Calculated properties

HSE06 predicts that a germanium-on-oxygen substitution (Ge_O) (next to 1 Sn and 2 Ti) in TiSn2O4 (#135) (substituted fraction x = 1/16) has a lattice parameter c of 6.028 Å, a doped-site bond distance d_avg, averaged over the 3 nearest neighbours of 2.710 Å and a relative change in mean atomic volume of 6.055 %. LDA predicts that Al3CuPt4Sr2 (#115) has a density of states within about 0.4 eV of the Fermi energy of 0.446 states/eV per atom. optB88-vdW gives a (110) film of Hf2RhZn (about 9 Å thick, with Cu for the outermost Rh) a density of states within about 0.2 eV of the Fermi energy of 1.049 states/eV per atom. HSE06 gives Pt substituting for Pd (site 1 of 3) in Sr2Pd4CuSn3 (P-4m2) (1 in 16) a density of states within about 0.4 eV of the Fermi energy of 0.426 states/eV per atom. optB88-vdW predicts that the (110) surface of Ti2WRu (P4/mmm) (8.7 Å film) has a density of states within about 0.2 eV of the Fermi energy of 1.253 states/eV per atom. PBEsol predicts that a (001) slab of Pd12Mo (#204) (11.0 Å thick) has an E_vac − EF of 5.1 eV. HSE06 predicts that neutral antisite vanadium on the hafnium sublattice (site 2 of 2) in VHf4C5 (#166) (30-site supercell) has a density of states within about 0.4 eV of the Fermi energy of 0.192 states/eV per atom. MS-B86bl gives Sn2GaAu2 (#36) (remark: doubtful: it includes the strain energy of another functional's geometry) a formation energy from the elements of -0.2 eV atom⁻¹. HSE06 gives neutral antisite ruthenium on the vanadium sublattice (Ru_V) in PdRuV6 (#200) (32 atoms per supercell, pure elements as reference) (remark: doubtful: it includes the strain energy of another functional's geometry) an energy of formation of 0.1 eV. PBEsol gives Na6Np2O7N (Cm) (middle pair) a calculated maximum gap around the Fermi energy of 0.893 eV and a calculated E_LUMO − E_HOMO of 0.000 eV. PBEsol gives a (010) slab of Mo2C (#58) (5.2 Å thick) an E_vac − EF of 3.7 eV. Measurements on Mo2C (phase not stated) find a work function of 4.74 eV. SOGGA11 predicts that a neutral lanthanum vacancy defect (Vac_La) (site 1 of 2) in In12La3Ca (#123) (32-site supercell) has a density of states within about 0.4 eV of the Fermi energy of 0.513 states/eV per atom. LDA gives the (100) surface of YbNi2B2C (I4/mmm) (6.9 Å film) (remark: doubtful: it includes the strain energy of another functional's geometry) a surface energy per unit area of 2.3 J/m2. r2SCAN gives a (110) slab of InZnZr2 (#47) (7.4 Å thick) an E_vac − EF of 4.1 eV. PBEsol+SOC predicts that the (001) surface of SrPo (Fm-3m) (16.9 Å film) has a VBM depth below vacuum of 3.7 eV. r2SCAN predicts that ordered In0.5Ga0.5Bi (#122) has a volume per atom of 35 A^3/atom. LDA predicts that a (100) slab of stannite HgCu2SiTe4 (#121) (12.2 Å thick) (remark: doubtful: it includes the strain energy of another functional's geometry) has a surface energy per unit area of 0.9 J/m2. WC predicts that the (010) surface of Pt5AgZn6 (Cmmm) (12.0 Å film) has a density of states within about 0.2 eV of the Fermi energy of 0.340 states/eV per atom. PBEsol gives a nickel-on-platinum substitution (Ni_Pt) in C15 Pt2La (#227) (substituted fraction x = 1/16) a substitutional energy of 0.9 eV. HLE17 predicts that a neutral ruthenium vacancy defect (Vac_Ru) (site 1 of 2) in Al9NiRu2Ti4 (#99) (32-site supercell) has a density of states within about 0.4 eV of the Fermi energy of 0.746 states/eV per atom. PBEsol predicts that a magnesium-on-copper substitution (Mg_Cu) (site 1 of 2) in SnNiCu2O4 (#10) (substituted fraction x = 1/8) (remark: doubtful: the moment doesn't fit the electron count, so bands are partly filled on this k-mesh) has a total spin moment ms of the cell of 7.722 Bohr magnetons and a largest local spin magnetic moment μ_spin of 1.504 Bohr magnetons. HSE12s predicts that a neutral Fe-on-Ru antisite in RuFe2Al3 (P4/mmm) (24-atom cell) has a density of states within about 0.4 eV of the Fermi energy of 0.291 states/eV per atom, a DOS spin polarization near EF of -26.27 %, a total spin moment ms of the cell of 23.6 Bohr magnetons and a largest local spin magnetic moment μ_spin of 3.079 Bohr magnetons. LAK gives Bi2S2Se (#71) a hole eff. mass (directional harmonic avg.) of 0.302 mₑ. PBEsol predicts that CuPt2Co (#139) (remark: without LO-TO splitting) has a highest phonon wavenumber at q = 0 (without LO–TO splitting) of 237 1/cm. r2SCAN+D3(BJ)-ATM predicts that TaTi2Ge2 (#127) has a formation energy from the elements of -0.7 eV atom⁻¹. r2SCAN+SOC predicts that the (100) surface of Cu2GeS3 (Imm2) (9.4 Å film) (remark: doubtful: it includes the strain energy of another functional's geometry) has a surface energy per unit area of 0.4 J/m2. r2SCAN predicts that Cd substituting for Al (site 2 of 2) in In4Al2NP5 (Pm) (1 in 4) has an a of 6.899 Å, a cell length b of 3.966 Å, a lattice parameter c of 9.818 Å, a doped-site bond distance d_avg, averaged over the 4 nearest neighbours of 2.522 Å and a relative change in mean atomic volume of 1.516 %. r2SCAN gives Sn4AuCo (#166) a formation energy from the elements of 0.0 eV atom⁻¹. PBEsol gives the (110) surface of RhCo4 (I4/mmm) (3.6 Å film) a nearest-neighbor distance averaged over all atoms of 2.337 Å, a film thickness t from the outermost nuclear positions of 1.849 Å and a minimum nearest-neighbour distance of 2.299 Å. HSE06 predicts that the (10-10) surface of CaCu2Si (R-3m) (7.1 Å film) has an E_vac − EF of 3.8 eV. r2SCAN gives a neutral interstitial oxygen atom (O_i) in Mg14SiSb (#187) (32 atoms per supercell, pure elements as reference) an energy of formation of -4.8 eV. MACE-MPA-0 (machine-learned potential) predicts that Ag2CuNi4 (#63) has a bulk modulus of 140 GPa.